Calculated properties

When the gas-phase adduct of Ti(OH)Br3 with H2O preceding protonolysis to Ti(OH)2Br2 and HBr (S = 0) is calculated with ωB97X-D3(BJ), the hydrogen–bromine distance for the bond that the reaction forms is 2.61 angstrom and the H-Br Mayer bond order (bond formed by the reaction) is 0.03.
We ran ωB97X-D3(BJ) on the Ta(OH)3Br2 + H2O → Ta(OH)4Br + HBr protolysis transition state in the gas phase (S = 0 pathway, step 1 of 2) and found that its hydrogen–bromine distance for the bond that the reaction forms is 2.05 angstrom and its H-Br Mayer bond order (bond formed by the reaction) is 0.24.
When the reactant complex of the gas-phase protolysis W(OH)3Br2 + H2O → W(OH)4Br + HBr (doublet) is calculated with ωB97X-D3(BJ), the hydrogen–bromine distance for the bond that the reaction forms is 2.75 angstrom and the H-Br Mayer bond order (bond formed by the reaction) is 0.03.
We ran ωB97X-D3(BJ) on the reactant complex of the gas-phase protolysis MoBr4 + CH3OH → Mo(CH3O)Br3 + HBr (triplet) and found that its hydrogen–bromine distance for the bond that the reaction forms is 2.73 angstrom and its H-Br Mayer bond order (bond formed by the reaction) is 0.00.
When the TiBr2I2 + HI → TiBrI3 + HBr protolysis transition state in the gas phase (S = 0 pathway) is calculated with ωB97X-D3(BJ), the forming H–Br bond length is 1.74 angstrom and the MBO(H···Br) for the bond being formed is 0.39.
We ran ωB97X-D3(BJ) on the MoO2Br2 + PH3 → MoO2(PH2)Br + HBr protolysis transition state in the gas phase (S = 0 pathway) and found that its forming H–Br bond length is 1.57 angstrom and its MBO(H···Br) for the bond being formed is 0.64.